Computed values

Crystal & Symmetry & System & Functional & Remark & Vacuum work function [eV] \\
\hline
hexagonal Al$_{3}$CoNb$_{2}$ & P6$_{3}$/mmc & (10-10) surface, 4.4 Å slab & r²SCAN & - & 4.06 \\
tetragonal Ir$_{4}$Sc$_{5}$Mg & P4/mmm & (110) surface, 4.4 Å slab & r²SCAN+D3(BJ) & - & 3.62 \\
ZrHf$_{2}$S$_{4}$Se$_{2}$ & - & point defect v$_{\mathrm{Hf}}^{×}$ (site 2 of 2) in a sheet, supercell size: 36 atoms & r²SCAN & - & 6.58 \\
tetragonal InNi$_{2}$Lu$_{2}$ & P4/mbm & (100) surface, 3.6 Å slab & optB88-vdW & - & 3.02 \\
rhombohedral Au$_{3}$Sr & R-3m & (11-20) surface, 4.7 Å slab & r²SCAN+SOC & - & 4.68 \\
Ba3RhC3N3 & P63/m & (0001) surface, 5.7 Å film & optPBE-vdW & - & 2.22 \\
SrPtCuAl5 & Imm2 & (010) surface, 14.6 Å film & GGA-PBEsol & - & 3.90 \\
SnPd & - & film with its surfaces parallel to the (110) planes, ~10 Å thick, outermost Sn replaced by Pb & HSE & - & 4.20 \\
tetragonal MnMgSi & P4/nmm & (100) surface, 9.5 Å slab & HSE & doubtful & 4.03 \\
Mg5Sc3 & I4/mmm & (100) surface, 10.0 Å film & GGA-PBEsol & - & 3.62 \\
orthorhombic RhLaGe$_{2}$ & Cmcm & (001) surface, 8.7 Å slab & GGA-PBEsol & - & 4.01 \\
tetragonal ordered Mg$_{0.5}$Zn$_{0.5}$La & P4/mmm & (110) surface, 8.0 Å slab & HISS & - & 3.12 \\
theta-Ga$_{2}$Cu & P4/mmm & (001) surface, 17.3 Å slab & HSE & - & 4.72 \\
PdBr3 & C2/m & sheet, 2 layers & HSE06+D3(BJ) & - & 6.01 \\
cubic MnTa & Pm-3m & (110) surface, 6.4 Å slab & GGA-PBEsol & - & 4.75 \\
trigonal SnInSb & P3m1 & (11-20) surface, 10.7 Å slab & r²SCAN+SOC & - & 4.18 \\